When zirconium incorporated on the aluminum sublattice (Zr_Al) in alpha-aluminium oxide is calculated with PBE0, the trap level E_t − E_v (+1/0) is 6.52 eV and the trap level E_t − E_v (0/−1) is 7.77 eV.
We ran DFT-r2SCAN on a (10-12) slab of Föppl-structure lithium peroxide (terminated by O over Li) and found that its outward displacement of the outermost O atoms relative to the slab centre is -0.17 Å.
When F on O's site in Cu2GaAlO4 (space group P-3m1) (site 2d at 1/3 2/3 0.09, in the growth that favours it most) is calculated with r2SCAN with HSE06 band edges, the energy of formation for net charge +1 with the electron chemical potential at the VBM is 0.55 eV, the energy of formation for net charge 0 with the electron chemical potential at the VBM is 3.34 eV and the energy of formation for net charge -1 with the electron chemical potential at the VBM is 6.49 eV.
When a neutral Al vacancy in tau-MnAl (space group P4/mmm) (Al-rich) is calculated with DFT-r2SCAN, the defect formation enthalpy ΔH_f is 2.8 eV.
We ran DFT-r2SCAN on P migration by the interstitial mechanism in LiTaO3 (space group R3c) (rhombohedral, charge +5) (remark: In r2SCAN a form with the displaced host atom further from the guest, or the host further rearranged, lies up to 1.1 eV below the lowest compact form; The lowest form's or the saddle's largest moves, in the smaller cell and then in HSE06, add up to over 0.8 Å, so HSE06's value is less sure) and found that its E_mig for 3D diffusion is 2.41 eV.
We ran DFT-HSE06 on a (001) slab of orthorhombic MgFeCrO4 (space group Imma) (terminated by half a plane of Mg over 2 O, from the bulk band edges) and found that its electron affinity (EA) is 3.1 eV.
We ran r2SCAN with HSE06 band edges on interstitial hydrogen (H_i) in cubic TiSiO4 (titanium orthosilicate) (space group F-43m) and found that its ZPL position for hole capture by a center of charge 0 is 4.15 eV, its lattice relaxation energy for hole capture by the 0 charge state is 1.23 eV, its average phonon energy for hole capture in charge state 0 is 99 meV, its classical barrier ΔE_b for non-radiative hole capture in the 0 charge state is 1.74 eV, its photoluminescence peak energy for radiative recombination of a valence-band hole with the defect in charge state 0 is 2.93 eV and its spectral width of the emission at T = 300 K (h⁺ capture, initial q = 0) is 0.84 eV.
When a (1-12) slab of triclinic C2H5CdN3O5S (space group P-1) (terminated by O over HO, from the bulk band edges) is calculated with r2SCAN+rVV10, the VBM depth below vacuum is 7.2 eV.